formula & space group & system & experiment & functional & remark & result \\
\hline
B3Sb2As & Imm2 & (100)-oriented surface, t_film = 3.6 Å & - & optB86b-vdW & - & ionization potential 5.2 eV \\
laitakarite (Bi4Se3) & - & - & a = 4.27, c = 39.97 Å (laitakarite type) & PBE+D3(BJ) & - & lattice constant a 4.273 Å; lattice constant c 39.46 Å \\
ThSbTe & P4/nmm & La replacing Th (LaTh), 1 out of 8 & - & DFT-PBEsol & - & substitution energy -1.0 eV \\
Li2SrGeS4 & I-42m & - & - & DFT-r2SCAN & - & bulk modulus 45 GPa \\
WMoSi4 & Cmmm & (100)-oriented surface, t_film = 11.2 Å & - & DFT-r2SCAN & - & density of states within about 0.2 eV of the Fermi level 0.356 states/eV per atom \\
ZnSnAs2 & P-4m2 & Bi replacing Zn (BiZn), 1 out of 8 & - & r2SCAN+SOC & doubtful: it includes the strain energy of another functional's geometry & substitution energy 2.6 eV \\
BaCa2S3 & P-3m1 & (11-20)-oriented surface, t_film = 8.3 Å & - & DFT-PBEsol & - & surface energy 0.8 J/m² \\
tetragonal SrTiO3 & - & neutral interstitial Li (Li_{i}), 40-atom host supercell, chemical potentials taken from the elemental phases & - & AM05 & doubtful: it includes the strain energy of another functional's geometry & defect formation energy 1.1 eV \\